DFT results

PET-OMat-S+D3(BJ) (machine-learned potential) gives Cu₂ZnSiSSe₃ (Cm) ((001) in-plane biaxial strain of -0.8%) (remark: without LO-TO splitting) a highest optical phonon frequency at Γ of 459 cm^-1.

r2SCAN gives Ti₆GaSi (P6̄m2) a unit cell dimension a of 5.655 Å, a c of 4.562 Å, a ρ of 5.060 g/cm^3 and a mean NN distance of 2.756 Å.

HSE06 predicts that CaMgZnAl (F4̄3m) (P = 1.5 GPa) has a calculated band gap of 0.00 eV.

rVV10 gives K₂YO₆I (Fm3̄m) a Voigt–Reuss–Hill shear modulus of 74.70 GPa, a Hill Young's modulus EH of 184.8 GPa, a C11 of 256.9 GPa, a C12 of 46.98 GPa and a C44 of 59.32 GPa.